DFT results

[ωB97M(2)//PBE0-D3(BJ)] the gas-phase reaction BMe3(thf) → BMe3 + THF, thf: tetrahydrofuran (remark: this method missed its lab check): bond dissociation energy at 298 K (as an enthalpy) = 34.9 kJ/mol
[r2SCAN-D4//ωB97X-D3(BJ)] gas-phase dissociative electron attachment e⁻ + SiF2(OSiMe3) → SiF(OSiMe3) + F⁻ (remark: not checked against measurements): minimum energy thermochemically required for the reaction at 0 K = 1.57 eV